DFT results

GaIr3 (space group Imm2, no. 44)
functional: r2SCAN
ε″ (interband, 3 eV): 23
ε″ (interband, 5 eV): 8.7